TaVNi (Amm2), (001) surface, no spin
functional: r2SCAN
E_surf: 2.88 J/m²

TeSe₄(311̄) (Cc)
functional: r2SCAN+rVV10
remark: may be polar
E_surf: 0.22 J/m²

RaAu₂Bi₄(201) (P4₂/mnm)
functional: r2SCAN+rVV10
remark: perhaps lowered by a distortion
E_surf: 0.52 J/m²

Ta3Pd (Pm-3n), (321) surface
functional: r2SCAN
E_surf: 2.76 J/m²

Sm2Ta3O8S2 (Pbam), (110) surface
functional: r2SCAN
remark: may be polar
E_surf: 1.15 J/m²

FeCoB2 (Pmc21), (112) surface
functional: r2SCAN
E_surf: 2.42 J/m²

orthorhombic potassium sulfocyanate(012)
functional: r2SCAN+rVV10
E_surf: 0.26 J/m²

GaAl2P3 (Pmn21), (010) surface
functional: r2SCAN
E_surf: 0.89 J/m²

YAu₃(NO₂)₄(NO₃)₁₆(011) (P1̄)
functional: r2SCAN+rVV10
remark: may be polar
E_surf: 0.30 J/m²

Fe5Al4 (I4/mmm), (411) surface
functional: r2SCAN
E_surf: 1.85 J/m²

Ni₇Ga₃(310) (C2/m)
functional: r2SCAN
E_surf: 2.00 J/m²

Ca2InN (Cmcm), (001) surface
functional: r2SCAN
E_surf: 0.69 J/m²